Simulation summary

Calculations on CaNiIn4 in Cmcm with LDA (remark: doubtful: it includes the strain energy of another functional's geometry) yield a formation energy of -0.35 eV/atom.
With r2SCAN, we obtain for Cd2SnPbPAs3 in P1 a formation energy of -0.12 eV/atom.
With PBEsol, we obtain for Cu3IrIn8 in Pm-3m a formation energy of -0.05 eV/atom.
Calculations on CuPdAu7 in P312 with revTPSS (remark: doubtful: it includes the strain energy of another functional's geometry) yield a formation energy of -0.02 eV/atom.
Calculations on Ag3PTe2S2 in Pc with LDA (remark: doubtful: it includes the strain energy of another functional's geometry) yield a formation energy of -0.03 eV/atom.
With r2SCAN, we obtain for Sc5CN4 in I4/m a formation energy of -1.79 eV/atom.
Calculations on MgLaZnIn2 in I-4m2 with PET-OMat-S (machine-learned potential) yield a formation energy of -0.34 eV/atom.
Calculations on YInO3 in Pnma with r²SCAN+D3(BJ) yield a formation energy of -2.87 eV/atom.
With r2SCAN, we obtain for SrCaTi2F12 in R-3m a formation energy of -3.88 eV/atom.
With r²SCAN+D3(BJ), we obtain for V2MoSi in Ama2 (remark: doubtful: it includes the strain energy of another functional's geometry) a formation energy of -0.55 eV/atom.
Calculations on Nb2MoSi in P42/mmc with rev-vdW-DF2 (remark: doubtful: it includes the strain energy of another functional's geometry) yield a formation energy of -0.37 eV/atom.
Calculations on Fe3N2 in Pnma with HSE06 (remark: doubtful: it includes the strain energy of another functional's geometry) yield a formation energy of 0.40 eV/atom.
When GeO2 (P3121) is measured, the formation enthalpy is -131.7 kcal/mol (quartz type). With HSE06, we obtain for α-quartz GeO2 in P3121 a formation energy of -1.68 eV/atom.
With PBEsol, we obtain for Ga2In3BAsSb5 in Pmm2 a formation energy of 0.06 eV/atom.
With PET-OMAD-S (machine-learned potential), we obtain for Ti4SiC2S in P-6m2 a formation energy of -1.14 eV/atom.
Calculations on Pd9Sn2Bi in P4/mmm with r2SCAN yield a formation energy of -0.42 eV/atom.
With r²SCAN+rVV10, we obtain for Sn2PtSe6 in P-31m a formation energy of -0.47 eV/atom.
With r2SCAN, we obtain for Cd2OSe in I-42d a formation energy of -0.92 eV/atom.
Calculations on Fe9AlGa2 in P-3m1 with WC (remark: doubtful: it includes the strain energy of another functional's geometry) yield a formation energy of -0.15 eV/atom.
With PET-OMat-S (machine-learned potential), we obtain for CuAgHgSiS4 in Pc a formation energy of -0.36 eV/atom.
Calculations on ZrNiSi in Imm2 with LDA (remark: doubtful: it includes the strain energy of another functional's geometry) yield a formation energy of -0.90 eV/atom.
With SevenNet-0 (machine-learned potential), we obtain for strontium orthogermanate in P21/c a formation energy of -2.56 eV/atom.
With AM05, we obtain for In2AlTe4 in I-42m (remark: doubtful: it relaxed to a cell whose proportions differ from the given one's by over 8%) a formation energy of -0.27 eV/atom.
With MACE-MPA-0 (machine-learned potential), we obtain for Ba4Cu2O4IClBr2 in Amm2 a formation energy of -2.01 eV/atom.